Crystal, Symmetry, Case, Theory, Result
monoclinic HgBe3I8, "Cc, no. 9", -, r2SCAN, ρ_calc 2.26 g/cm3; E_hull (compound itself excluded from the hull) 22 meV atom⁻¹; energy of cohesion 2.40 eV/atom
ScNbB4, Immm, spin-orbit: if heavy, r2SCAN, "300 K resistivity of 8-nm-wide square nanowires from r2SCAN, corrected for spin-orbit interaction where applicable 30.1 μΩ·cm"
orthorhombic CdZnAs2, "Pca21, no. 29", -, r2SCAN, E_f -0.2 eV/atom
trigonal InGeS, "P3m1, no. 156", -, r²SCAN+rVV10, ρ_calc 4.64 g/cm3; E_hull (compound itself excluded from the hull) 131 meV atom⁻¹; energy of cohesion 3.61 eV/atom
PtGeTe, Pca21, -, r²SCAN+rVV10, net magnetic moment μ 0.0 μB/atom
rhombohedral NaMgScSe3, "R3m, no. 160", -, r2SCAN, net magnetic moment μ 0.0 μB/atom
Sc6Si10O29, P-1, -, r2SCAN, net magnetic moment μ 0.0 μB/atom
orthorhombic ZnAlON, "I212121, no. 24", (0 1 2) face, r2SCAN, E_surf 1.9 J/m^2
HfPo2O6, Immm, -, "HSE06, of the electrons alone, at long wavelengths", birefringence Δn 0.037; n 2.521
trigonal NaIrSe2, "P-3m1, no. 164", -, an optimally tuned hybrid (PBE-based), tuned fraction of short-range exact exchange 12.0 %; Wannier spread Ω of the orbital used for tuning 1.49 Å²
Mg2Pt3O8, C2/m, -, "r²SCAN, harmonic", "lowest Γ-point optical phonon frequency (r2SCAN, negative if imaginary) 149 cm-1; highest Γ-point phonon frequency without LO-TO splitting (r2SCAN) 694 cm-1; lowest cell-doubling phonon frequency (r2SCAN, negative if imaginary) 44 cm-1; largest imaginary phonon frequency (r2SCAN, given as negative, 0 if none) 0 cm-1; maximum phonon frequency (r2SCAN) 722 cm-1; r²SCAN mean phonon frequency 402 cm-1"
tetragonal HoNi2Si2, "I4/mmm, no. 139", -, r2SCAN, ρ_calc 7.70 g/cm3; E_hull (compound itself excluded from the hull) -57 meV atom⁻¹; electronic density of states at the Fermi level N(E_F) 0.60 per eV per atom